Calculated properties

LDA predicts that Rb₂HI in P4/mmm (remark: doubtful: the cell and its end members may not have kept one structure) has a mixing energy relative to RbI and RbH in the Fm3̄m structure of 122.2 meV/atom.
r2SCAN gives Rb₄HI₃ in Pm3̄m (remark: doubtful: the cell and its end members may not have kept one structure) a mixing energy relative to RbI and RbH in the Fm3̄m structure of 65.44 meV/atom.